Calculated properties

LDA gives the tetragonal CaNiCN(100) surface [P4/nmm, No. 129] (10.3 Å thick film) (remark: doubtful: it includes the strain energy of another functional's geometry) an E_surf of 1.72 J m⁻².